Computed values

formula; space group; theory; modulus of rigidity [GPa]; Young's modulus [GPa]; Poisson's ratio; D_calc [g/cm^3]; inverse volume compressibility [GPa]; universal elastic anisotropy index
Pd₅SiSb; P4/mmm; r²SCAN; 52.3; 142; 0.36; 10.2; 167; 0.55